1. orthorhombic CrMgO4 (space group No. 63): r2SCAN meta-GGA phonon thermal conductivity κph in the direction where it is highest, from the Boltzmann equation with r2SCAN at 300 K 13.30 W m-1 K-1, relative increase in r²SCAN κ_lat at T = 300 K on removing phonon-isotope scattering 1.01 %
2. Ag3Hg2In3Te8 (space group P-4), (001) surface: r2SCAN meta-GGA surface energy 0.13 J/m²
3. hexagonal TaPbSe2 (space group No. 187): r2SCAN, from the optical spectrum Drude plasma energy ħω_p 4.04 eV
4. tetragonal Zn2GeSiP4 (space group No. 82): G0W0 with spin-orbit coupling theoretical electronic band gap 2.05 eV
5. monoclinic Zn2Sr3P4 (space group No. 12): Boltzmann equation in r2SCAN+rVV10 (remark: without scattering by electrons) highest-to-lowest directional ratio of lattice thermal conductivity κl at 300 K obtained by solving the BTE with r2SCAN force constants 1.43, smallest principal value of the lattice thermal conductivity tensor at 300 K from the Boltzmann transport equation with r²SCAN 3.12 W m-1 K-1, Tr(κL)/3 at 300 K from DFT (r2SCAN) and the Boltzmann transport equation 3.75 W m-1 K-1
6. hexagonal TiScB4 (space group No. 191), temperature: 1600: PET-MAD difference between the highest and lowest coefficients of linear thermal expansion along the lattice axes over 300–1600 K, from molecular dynamics with a universal machine-learning interatomic potential 3.4 ×10⁻⁶ K⁻¹
7. monoclinic AlYSe3 (space group No. 6): HSE06 hybrid DFT theoretical direct band gap 2.56 eV, theoretical band gap with SOC 2.42 eV
8. monoclinic YNaP4O12 (space group No. 15): r2SCAN+rVV10 D_calc 3.25 g/cc, signed distance to the hull of all other phases (positive above) 20 meV per atom, crystal binding energy relative to isolated atoms 5.66 eV/atom
9. post-perovskite PtCaO3 (011) surface: r2SCAN meta-GGA surface energy 1.58 J/m²
10. hexagonal Al3PdSc3Si2 (space group No. 189): r2SCAN meta-GGA average volume per atom 17.1 Å³/atom
11. monoclinic Sc5O7 (space group No. 12): anisotropic Eliashberg theory in r2SCAN anisotropic Migdal–Eliashberg critical temperature Tc (r²SCAN, SOC-corrected where applicable) 0.0 K
12. tetragonal In7Cs2Sb (101) surface (space group No. 115): r2SCAN+rVV10 surface energy 0.51 J/m²
13. Zn2GeS4 (space group I-42m): Boltzmann equation in r2SCAN wave-like tunneling fraction of the lattice thermal conductivity at 300 K from the Boltzmann transport equation with r2SCAN 0.64 %, highest-to-lowest directional ratio of lattice thermal conductivity κl at 300 K obtained by solving the BTE with r2SCAN force constants 1.62, smallest principal value of the lattice thermal conductivity tensor at 300 K from the Boltzmann transport equation with r²SCAN 10.40 W m-1 K-1, mean relative phonon linewidth at 300 K (BTE, r2SCAN) 1.35 %, Tr(κL)/3 at 300 K from DFT (r2SCAN) and the Boltzmann transport equation 12.56 W m-1 K-1, r²SCAN κl,avg at T = 300 K and grain size d = 20 nm 2.21 W m-1 K-1
14. orthorhombic BaSi (space group No. 63): r2SCAN+rVV10, from the Fermi surface average Drude plasma frequency 1.77 eV
15. trigonal In4Sb2Se9 (space group No. 165): r2SCAN's bands fitted to HSE06's (with spin-orbit coupling) HSE06+SOC band gap of the bands used 0.76 eV
16. rhombohedral Al2BaSb2O7 (space group No. 155): HSE06 hybrid DFT (remark: without LO-TO splitting) highest Γ-point phonon frequency 994 cm⁻¹